Computed values

According to r2SCAN molecular dynamics, one impact of a neutral 25 eV Ar atom on HfO<sub>2</sub>(-111) (monoclinic, clean surface) (tilted 75° from normal incidence, impact parameter 1.67 Å relative to Hf 0.9 Å under the top and 1.94 Å relative to O 0.4 Å under the top, 0 K, depth referenced to the highest host atom (negative above)) (remark: the total energy wasn't well conserved; one trajectory, not a mean) has a kinetic energy of the projectile (at 170.4 fs) of 23.48 eV.
According to r2SCAN molecular dynamics, one impact of a neutral 25 eV N atom on reconstructed β-Si<sub>3</sub>N<sub>4</sub>(0001) surface, free of adsorbates (incidence angle 0° from the normal, aimed 0.1 Å from the highest Si, line passing an Si (0.6 Å below the top) at 0.10 Å and an N (at the top) at 1.66 Å, 0 K, depths below the host's topmost atom, negative if above) (remark: one trajectory, not a mean) has a kinetic energy of the projectile (at 26.6 fs) of 3.51 eV, a kinetic energy of the projectile (at 36.4 fs) of 3.37 eV and a kinetic energy of the projectile (at 45.6 fs) of 3.35 eV.
At the r2SCAN molecular dynamics level, one impact of a neutral 50 eV Ar atom on H/Si(111) at 1 ML on top Si sites with 5.2 H atoms per nm² swapped for F (incident at 90° to the surface plane, undeflected path 1.28 Å from F and 1.25 Å from Si, respectively 1.6 Å above and 0.1 Å below the highest host atom, depth positive below that atom, target temperature 0 K) (remark: one trajectory, not a mean) shows a kinetic energy of the projectile (at 27.3 fs) of 34.71 eV, a kinetic energy of the projectile (at 32.3 fs) of 30.95 eV, a kinetic energy of the projectile (at 60.4 fs) of 11.93 eV, a kinetic energy of the projectile (at 130.7 fs) of 1.56 eV, a kinetic energy of the projectile (at 351.2 fs) of 0.25 eV and a kinetic energy of the projectile (at 553.8 fs) of 0.17 eV.
According to r2SCAN molecular dynamics, one impact of a neutral 25 eV Ar atom on α-cristobalite SiO2(101) with 4.9 F per nm² (incident along the normal, aimed at a point 0.1 Å from the highest Si atom, on a line that passes 0.72 Å from F 1.3 Å above the top and 0.10 Å from Si 0.1 Å below the top, slab at 0 K, depths below the host's highest atom, negative above it) (remark: one trajectory, not a mean) has a kinetic energy of the projectile (at 1.2 fs) of 25.01 eV, a kinetic energy of the projectile (at 7.1 fs) of 24.85 eV, a kinetic energy of the projectile (at 13 fs) of 23.17 eV, a kinetic energy of the projectile (at 20.4 fs) of 13.16 eV, a kinetic energy of the projectile (at 30.8 fs) of 7.17 eV and a kinetic energy of the projectile (at 44.4 fs) of 2.33 eV.